tetragonal AlInP2(001) [zincblende (100)]/cubic GaAs(100) junction, coincidence cell 2 by r²SCAN+rVV10 (remark: not checked against measurements) → E_v(AlInP2) - E_v(GaAs) -0.62 eV, E_c(AlInP2) - E_c(GaAs) 0.26 eV; vs experimental value: the interface of GaAs with In0.5Al0.5P: valence band offset 0.62 eV (GaAs's edge is the higher), conduction band offset 0.31 eV (In0.5Al0.5P's edge is the higher)
cubic InP(110)/tetragonal ZnSnP2(110) junction by r²SCAN+rVV10 with HSE06 band edges (remark: not checked against measurements) → E_v(InP) - E_v(ZnSnP2) -0.01 eV, E_c(InP) - E_c(ZnSnP2) -0.34 eV
cubic PbS(111)/orthorhombic Y3TaO7(110) junction by r²SCAN+rVV10 with HSE06 band edges → E_v(PbS) - E_v(Y3TaO7) 2.23 eV
cubic GaSb(100)/tetragonal CdSnAs2(100) junction, coincidence cell 3 by r²SCAN+rVV10 with HSE06 band edges (remark: not checked against measurements) → E_v(GaSb) - E_v(CdSnAs2) 0.44 eV, E_c(GaSb) - E_c(CdSnAs2) 0.87 eV